DFT results

At the GGA-PBEsol level, neutral antisite lanthanum on the rhodium sublattice in hexagonal Zn₃Rh₂La (P6/mmm, No. 191) (36-atom cell) shows a density of states within about 0.4 eV of the Fermi level of 0.551 states/eV per atom. According to r2SCAN+D4, neutral antisite gallium on the phosphorus sublattice (site 2 of 5) in orthorhombic AlGa₅P₅Sb (Pmm2, No. 25) (24-atom cell) (remark: doubtful) has a calculated widest gap near the Fermi level of 0.772 eV. According to r2SCAN+D3(BJ), tellurium substituting for antimony (site 1 of 3) in triclinic Al₂In₂PSb₃ (P1, No. 1) (1 in 12) has a substitution energy of 0.41 eV. According to GGA-PBEsol, Zn substituting for Ni (site 1 of 2) in Pt5Ni3 (P4/mmm) (8.33% Zn) has a density of states within about 0.4 eV of the Fermi level of 1.371 states/eV per atom, a spin polarisation near the Fermi level of -28.68 %, a net spin moment of the cell of 12.53 μB and a largest spin moment on one atom of 0.732 μB. According to MACE-MPA-0 (machine-learned potential), orthorhombic SnHfCd₂Cu₄S₈ (Amm2, No. 38) has a transverse speed of sound in a polycrystal of 2.001 km/s and an elastic Debye temperature of 240.2 K. At the sX-LDA level, a (112̄0)-oriented surface of rhombohedral InSbTe₂ (R3m, No. 160) (6.4 Å film) shows an electron affinity of 4.43 eV. At the HSE level, the (0001) surface of Au2Ni3Sn2 (R-3m) (13.5 Å film) (remark: doubtful: it includes the strain energy of another functional's geometry) shows a surface energy of 1.07 J/m2. At the HSE level, a neutral tin vacancy in a sheet of SnMnS₄ (36-atom cell) shows a height between the outermost atoms of 3.713 Å, a mean outward shift of the defect site's first shell of neighbours of -0.287 Å and a largest shift of a host atom of 0.759 Å. According to r2SCAN+rVV10, a neutral Co vacancy in Co2Pt5Ni5 (C2/m) (36-atom cell) has a density of states within about 0.4 eV of the Fermi level of 0.931 states/eV per atom, a spin polarisation near the Fermi level of -61.24 %, a net spin moment of the cell of 29.14 μB and a largest spin moment on one atom of 2.256 μB. According to PBEsol+D3(BJ), the (11-20) surface of BeZnTe2 (P3m1) (10.3 Å film) has an electron affinity of 3.43 eV. According to r²SCAN, a (100)-oriented surface of tetragonal hafnium germanate (HfGeO₄) (P4/nbm, No. 125) (7.6 Å film) has an ionization energy of 7.82 eV. At the r²SCAN level, a (010)-oriented surface of orthorhombic Ag₃GeS₄ (Pmn2₁, No. 31) (13.6 Å film) shows a work function of 6.10 eV. At the DD-RSH-CAM level, Rh substituting for Co in AuCoS2 (P63/mmc) (1 in 8) shows a calculated widest gap near the Fermi level of 1.641 eV and a calculated gap between filled and empty levels of 1.641 eV. At the r²SCAN level, a neutral selenium vacancy (next to 1 Cu, 1 Hf and 2 In) in orthorhombic HfInCuSe₄ (Imma, No. 74) (28-atom cell) shows a mean outward shift of the defect site's first shell of neighbours of 0.059 Å and a largest shift of a host atom of 0.579 Å. According to GGA-PBEsol, orthorhombic iron disilicide has a calculated widest gap near the Fermi level of 0.746 eV and a calculated gap between filled and empty levels of 0.746 eV. When it is measured, the band gap is 0.85 eV (β, direct). At the GGA-PBEsol level, a neutral selenium vacancy in a sheet of Ni₂SeS₃ (36-atom cell) shows a calculated widest gap near the Fermi level of 0.295 eV and a calculated gap between filled and empty levels of 0.295 eV. At the GGA-PBEsol level, neutral antisite tin on the antimony sublattice in monoclinic Sn₂Cd₂As₃Sb (C2, No. 5) (32-atom cell) shows a calculated gap between filled and empty levels of 0.000 eV. According to GGA-PBEsol, Fe3Ge (Pm-3m) has a lattice constant a of 3.583 Å. Experimentally, it has a = 3.66 Å (cubic L1_2 (ε1)). According to HSE, Cl substituting for O in Ni3AuO (Pm-3m) (1 in 7) has a substitution energy of 2.58 eV. According to r²SCAN, a neutral selenium vacancy in a sheet of bismuth selenobromide (BiSeBr) (36-atom cell) (remark: doubtful) has an ionization energy of 6.05 eV. According to r2SCAN+rVV10, a sheet of HfVS2TeSe (remark: doubtful: it includes the strain energy of another functional's geometry) has an energy of mixing from HfVS2Te2 and HfVS2Se2 as such sheets of 0.940 meV/atom. According to r2SCAN+rVV10, a (100)-oriented surface of orthorhombic IrBa₂O₃ (Immm, No. 71) (7.7 Å film) has a work function of 3.06 eV. According to r2SCAN+D3(BJ), a neutral phosphorus vacancy in α-SrGeP₂O₈ (48-atom cell) has a net spin moment of the cell of 1 μB and a largest spin moment on one atom of 0.653 μB. At the PBE0 level, trigonal Ga₆Se₅S (P3m1, No. 156) shows a calculated widest gap near the Fermi level of 2.485 eV and a calculated gap between filled and empty levels of 2.485 eV.